First-principles data

At the transition-state theory on ωB97M-V//r2SCAN+rVV10 level, the reaction SiHCl3 → SiCl3* + H* on dried amorphous SiO2, with strained, exposed Si and 1.4 free OH per nm² (1.45 nm² cell, gas at 10 Pa) (remark: r2SCAN+rVV10 missed its lab check on sticking probabilities; one patch of a glass that a learned potential made; the product can fall back, so it assumes a further step that takes 1 s; the slab has a lower form) shows a log10 of the net turnover frequency in s⁻¹ at 150 °C, neglecting competing reactions of -3.0, a log10 of the net turnover frequency in s⁻¹ at 250 °C, neglecting competing reactions of -2.5, a log10 of the net turnover frequency in s⁻¹ at 350 °C, neglecting competing reactions of -2.2 and a log10 of the net turnover frequency in s⁻¹ at 450 °C, neglecting competing reactions of -2.4.